Computed values

When the etch step *WF + *F → WF2(g) (the W is an adatom, and takes F from the terrace) on W(110) bearing 3.5 terrace F per nm² (cell area 1.13 nm²) is calculated with r2SCAN+rVV10 (remark: not checked against measurements; its electronic state is in doubt), the overall energy barrier, desorption included (largest energy rise from any state to any later state) is 6.55 eV.

When the etch step *NbCl2 + *Cl → NbCl3(g) (the Nb is an adatom, and takes Cl from the terrace) on Nb(110) bearing 0.8 terrace Cl per nm² (cell area 1.23 nm²) is calculated with rev-vdW-DF2//r2SCAN+rVV10 (remark: not checked against measurements; a higher saddle may lie on the way; the open-shell product is less sure; the saddle may be that of another motion), the overall energy barrier, desorption included (largest energy rise from any state to any later state) is 5.69 eV.